DFT results

Ti2CoIn in C2/m by DFT (PBEsol) → wavenumber of the lowest-lying optical phonon at the Brillouin zone centre (negative if imaginary) 63.46 cm-1
SnGa2Y5 in Fmmm, No. 69, neutral vacant Ga site (Va_Ga), 32-atom simulation cell, with respect to the elemental phases by SevenNet-0 (machine-learned potential) → ΔE_f 1.77 eV
Lu2Ge2O7 in C2/m by MACE-MPA-0+D3(BJ) (machine-learned potential) → B_0 146 GPa
RbCrC2O6 in R-3, neutral Cr vacancy, 40-atom cell by PBEsol+DMFT → largest long-lived d-shell local moment in the paramagnetic state 2.080 Bohr magnetons, max. instantaneous d moment 2.418 Bohr magnetons
TiPo in P63/mmc, (10-10) surface, 6.4 Å film by rev-vdW-DF2 → density of states N(E) averaged over approximately E_F ± 0.2 eV 1.100 states/eV per atom
Ta4PtSnS12 in P-1, No. 2 by PET-MAD-S 1.6 (machine-learned potential) (remark: doubtful: it includes the strain energy of another functional's geometry) → energy of mixing ΔE_mix (reference states: PtTa2S6 and SnTa2S6, both in space group C2/m) 29.51 meV atom⁻¹
(110) InTa3 surface in P4/mmm, No. 123, slab thickness = 7.2 Å by PET-OMat-S (machine-learned potential) → surface formation energy 1.84 J/m2
SnSiO3 in R-3, neutral Li interstitial, 30-atom cell, from the pure elements by vdW-DF-C09 (remark: doubtful: it includes the strain energy of another functional's geometry) → ΔE_f 0.11 eV
trigonal GeSb4Te7, Lu substituting for Sb (site 1 of 2), 1 in 12 by HISS+SOC → calculated maximum gap around the Fermi energy 0.308 eV, calculated energy of the lowest unoccupied state relative to the highest occupied state 0.308 eV; vs expt.: GeSb4Te7 (amorphous): optical gap 0.5 eV (film, optical transmission)
(11-20) ZnCu2RuY4 surface in R-3m, No. 166, slab thickness = 4.9 Å by r²SCAN+D3(BJ) (remark: doubtful: it includes the strain energy of another functional's geometry) → surface formation energy 1.31 J/m2
MnMgRb2F6 in Fm-3m, No. 225, substitutional In on the Mg site (In_Mg), site fraction 1/4 by r²SCAN+rVV10 → largest atomic spin magnetic moment 4.452 Bohr magnetons
RhTa5 in Cmmm, No. 65, neutral vacant Ta site (Va_Ta) (next to 4 Rh and 4 Ta), 36-atom supercell by DFT (r2SCAN) → average nearest-neighbor outward relaxation at the defect site 0.004 angstrom, largest displacement magnitude among host-lattice atoms 0.074 angstrom
Mo5V4 in C2/m, No. 12, neutral vacant vanadium site (Va_V) (site 1 of 2), 36-atom supercell by GAM → density of states N(E) averaged over approximately E_F ± 0.4 eV 0.830 states/eV per atom
Sn3Ge4 in C2/m, No. 12 by DFT-LDA → density of states N(E) averaged over approximately E_F ± 0.4 eV 0.073 states/eV per atom
Ni8Cu3 in C2/m by DFT (PBEsol) → density of states N(E) averaged over approximately E_F ± 0.4 eV 1.424 states/eV per atom, near-E_F spin polarization -48.14 %, largest atomic spin magnetic moment 0.580 Bohr magnetons
(11-20) Ti2NSb surface in P6_3/mmc, No. 194, slab thickness = 8.0 Å by r²SCAN+SOC → density of states N(E) averaged over approximately E_F ± 0.2 eV 0.610 states/eV per atom
IrSbS in Pca21, (100) surface, 12.1 Å film by r²SCAN+D3(BJ) → CBM depth below vacuum 4.73 eV
EuRhAl4Si2 in P4/mmm, Ru substituting for Rh, 1 in 4 by DFT (r2SCAN) → density of states N(E) averaged over approximately E_F ± 0.4 eV 0.454 states/eV per atom, near-E_F spin polarization 48.51 %, total spin moment m_s of the cell 27.54 Bohr magnetons, largest atomic spin magnetic moment 6.821 Bohr magnetons
Zr3Sr2O8 in C2/m, No. 12, substitutional S on the O site (S_O) (site 1 of 3), site fraction 1/16 by MACE-MPA-0 (machine-learned potential) → substitutional energy 2.98 eV
CuRb4CsSb2 in R-3m, No. 166 by DFT (r2SCAN) → CBM effective mass 0.22 mₑ
ScMnNi4 in F-43m, Cu substituting for Ni, 1 in 16 by hybrid DFT (HSE06) → substitutional energy 0.38 eV
Hg5Se3Te2 in Imm2, (100) surface, 8.9 Å film by HSEsol (remark: doubtful: the cells may differ in a second way, such as a distortion that only some of them made, so their differences needn't come from the stated change) → CBM depth below vacuum 4.40 eV
orthorhombic KNbO3, Rb substituting for K, 1 in 6 by hybrid DFT (HSE06) (remark: doubtful: it includes the strain energy of another functional's geometry) → substitutional energy 0.47 eV
Zr2TiN2 in C2/m, (100) surface, 9.2 Å film by DFT (r2SCAN) → average nearest-neighbor distance 2.078 angstrom, height difference between the highest and lowest nuclei in the film 7.686 angstrom, minimum nearest-neighbour distance 1.974 angstrom